Simulation summary

Task: estimate the PBEsol ΔSCF on r2SCAN+rVV10 geometries result for an F atom (in F5Mo; bonded to Mo; F-Mo 1.85 Å; one of 2 alike) of reacted MoF6 (split into F5Mo (on O and W) and F (on W)) on W(110) slab with a p(2×1) array of O adatoms in threefold-coordinated hollows (½ monolayer) (coverage 0.88 per nm²) (remark: its lab check passed, but had no case like this; other products may be lower).
Answer: EB(F 1s) (EF = 0, calibrated to one experimental line) 683.84 eV

Q: What does HSE06 give for Fe_{Hf} in zircon-type HfSiO4 (in its lowest form at each charge) (remark: not checked against measurements)?
A: The (−1/−2) charge transition level above the VBM is 4.02 eV, the pressure coefficient of the (-1/-2) transition level relative to the valence band maximum is 45 meV/GPa and the pressure coefficient of the energy separation from the (-1/-2) level up to the CBM is -20 meV/GPa.

Q: What does RPBE on r2SCAN geometries give for Ge_{Mo} in Mo2C in Pbcn (remark: not checked against measurements)?
A: The heat of solution of germanium (references: bulk Ge and bulk Mo) is 2.83 eV.

Q: What does rev-vdW-DF2 give for the reaction MoF6* → MoF5* + F* on Si-terminated Mo3Si(110) precovered with 8.9 Si per nm² (1.35 nm² cell) (remark: further bonds break past the saddle)?
A: The stretched Mo-F bond length in the TS geometry (bond breaking) is 2.58 angstrom, the abs(ν_imag) at the TS, rigid slab is 43 cm-1, the total net Bader charge of the adsorbed species in the TS geometry is -1.66 e and the change in forward activation energy on including zero-point energy is 0.01 eV.

Task: estimate the RPBE ΔSCF on r2SCAN+rVV10 geometries result for a C atom (in CH2; bonded to 2 H, and to 3 Cu of the surface) of the adsorbed product of the step Me* → CH2* + H* (earlier: Me is adsorbed alone) on pristine Cu(111) (coverage 1.14 per nm²) (remark: not checked against measurements; the product may have lower forms).
Answer: EB(C 1s) + Φ(adsorbate-free surface) − EB(C 1s of C bonded to 4 H in gas-phase CH4) -3.52 eV

Task: estimate the PBEsol ΔSCF on r2SCAN geometries result for a Mo atom (bonded to 1 O at 2.08 Å, 1 H at 2.13 Å and 6 Mo at 2.58 to 3.20 Å; bonded to the added H; in the electrode's outer plane) at H on O's site (1.0 Å outside the electrode's outer plane) in a stack of amorphous Al2O3 between Mo(110) electrodes with 6.2 more O per nm² (remark: atoms' shifts narrowly missed their lab check; one small model of the interface; the stack has a lower, rebuilt form).
Answer: Mo 3d5/2 core-electron binding energy (CEBE) from the Fermi level, with one-line calibration to experiment 228.15 eV, EB(Mo 3d) − mean EB(Mo 3d, defect-free electrode interior) 0.02 eV, Mo 3d initial-state shift with respect to the average binding energy in the electrode interior of the defect-free stack 0.09 eV and contribution of final-state effects to the molybdenum 3d XPS shift from the mean peak position inside the electrode of the defect-free system -0.07 eV

Task: estimate the HSE06-D3(BJ) on r2SCAN+rVV10 geometries result for one He atom on free-standing monolayer 1H-MoS2 with a hole of one ring (three Mo and three S columns) (remark: r2SCAN+rVV10 missed its lab check on the few such cases measured; the empty sheet may be in a higher spin state; partly strain, at r2SCAN+rVV10's lattice constant; only a gas that has settled in a well meets a barrier).
Answer: energy at the top of the permeation barrier, measured from the gas-phase level -0.031 eV

Task: estimate the r2SCAN result for a Zn atom (bonded to 4 O at 1.90 to 2.14 Å) in amorphous ternary oxide containing gallium and zinc in a mole ratio of 1 to 1 (defect-free, quenched sample 7) (remark: such values missed their lab check; a learned potential made the glass).
Answer: C_Q(⁶⁷Zn) -31.3 MHz and asymmetry parameter of the nuclear quadrupole interaction 0.76